First-principles data

## a-InGaZnO₄ obtained at a quenching rate of 270 K ps⁻¹, O atom (bonded to 1 In and 3 Zn; 3.90 Å from the defect) at an O vacancy holding one H (charge -1; as H on metal; the missing O was bonded to 2 In and 2 Zn; nearest metals Zn at 1.8 Å, In at 2.1 Å, Zn at 2.1 Å, In at 2.4 Å and Ga at 3.3 Å)
DFT-r2SCAN results
remark: not checked against measurements; a learned potential made the glass; it may ionize in a larger cell; metals trap two of the electrons, and in HSE06 such forms are almost never as stable as charge +1; without the cell's charged background, about 0.2 eV higher per unit of positive charge; with the core hole its sign may differ
initial-state chemical shift of the O 1s binding energy from its mean in the defect-free film: -0.07 eV
initial-state chemical shift of the O 1s XPS binding energy from the same atom's defect-free value: -0.20 eV

## free-standing (010) slab of polar orthorhombic (Pca21) ZrO₂ with 6 cation layers, polar axis along c, clean surfaces
r²SCAN+rVV10 results
remark: not checked against measurements
mean QTAIM charge of the cations in cation plane 1 from the surface (top and bottom averaged): 2.58 e
mean QTAIM charge of the cations in cation plane 2 from the surface (top and bottom averaged): 2.67 e
mean QTAIM charge of the cations in cation plane 3 from the surface (top and bottom averaged): 2.68 e